MACE-MPA-0 (machine-learned potential) run on rhombohedral Zr2Hf3Ir [R-3m] finished: bulk modulus = 127 GPa
PET-MAD-S 1.6 (machine-learned potential) run on cubic TiCu4Al [F-43m] finished: bulk modulus = 146 GPa
MACE-MPA-0 (machine-learned potential) run on AgRh2Si [P4/mmm] finished: bulk modulus = 149 GPa
HSEsol run on tetragonal W2GeP [P4mm] finished: bulk modulus = 258 GPa
DFT (PBEsol) run on cubic MgAuSb [F-43m] finished: bulk modulus = 80 GPa
DFT (PBEsol) run on monoclinic TlLiCa3O4 [Cm] finished: bulk modulus = 58 GPa
HSE12 run on tetragonal Sr2Ir2AlSi [P4mm] finished: bulk modulus = 46 GPa
DFT (PBEsol) run on orthorhombic Ba2CuNiGe6 [Amm2] finished: bulk modulus = 75 GPa
rVV10 run on YGaI4 [C2/m] finished: bulk modulus = 15 GPa
DFT (PBEsol) run on Ca2La4CoNi3 [Cm] finished: bulk modulus = 42 GPa
PET-MAD-S 1.6 (machine-learned potential) run on cubic NaLiTe [F-43m] finished: bulk modulus = 23 GPa
PET-OMat-S (machine-learned potential) run on orthorhombic La2Ir2Ni [Immm] finished: bulk modulus = 108 GPa
B3LYP run on tetragonal NaAgZnSnS4 [I-4] finished: bulk modulus = 43 GPa
DFT (PBEsol) run on orthorhombic Na4Be4AsP3 [Imm2] finished: bulk modulus = 52 GPa
DFT (PBEsol) run on Ga2Al4N3P3 [Cm] finished: bulk modulus = 123 GPa
DFT (PBEsol) run on CuInSnS4 [I-4] finished: bulk modulus = 35 GPa
DFT (PBEsol) run on trigonal Pb3SSe2 [P-3m1] finished: bulk modulus = 56 GPa
DFT (PBEsol) run on LaHfSbO6 [P312] finished: bulk modulus = 136 GPa
PET-OMat-S (machine-learned potential) run on tetragonal TaNb2Si2 [P4/mbm] finished: bulk modulus = 196 GPa
PET-OMat-S (machine-learned potential) run on tetragonal TiVPd2Si4 [P4/mmm] finished: bulk modulus = 152 GPa
DFT (PBEsol) run on orthorhombic TiSiTaC3 [Imm2] finished: bulk modulus = 280 GPa
SevenNet-0 (machine-learned potential) run on orthorhombic Cu5Ge [Cmmm] finished: bulk modulus = 126 GPa
MACE-MPA-0 (machine-learned potential) run on ZrIr2In [P4/mmm] finished: bulk modulus = 197 GPa
DFT (PBEsol) run on Zn2SbTe [Amm2] finished: bulk modulus = 49 GPa
DFT (PBEsol) run on hexagonal YPdAs [P6_3mc] finished: bulk modulus = 112 GPa
HISS run on trigonal NbVW [P-3m1] (remark: doubtful: it relaxed to a cell whose proportions differ from the given one's by over 8%) finished: bulk modulus = 230 GPa
DFT (PBEsol) run on monoclinic Ti2Zr2N3 [C2/m] finished: bulk modulus = 221 GPa
SevenNet-0 (machine-learned potential) run on Na2Cu2ZrTe4 [C2/m] finished: bulk modulus = 33 GPa
PET-OMAD-S (machine-learned potential) run on NbTi2Mo3 [Amm2] finished: bulk modulus = 171 GPa
DFT (PBEsol) run on monoclinic Au2ZnSiS2Te2 [C2] finished: bulk modulus = 44 GPa
MACE-MPA-0 (machine-learned potential) run on Ag2TlInI4 [P2/m] finished: bulk modulus = 24 GPa
DFT (PBEsol) run on trigonal BaGd2O3 [P-3m1] (remark: not the ground state) finished: bulk modulus = 116 GPa